compound & space group & theory & calculated widest gap near the Fermi level [eV] & calculated gap between filled and empty levels [eV] & experiment \\
\hline
aluminum telluride & No. 9 & mTASK & 2.884 & 2.884 & Al2Te3 (phase not stated): band gap 2.4 eV \\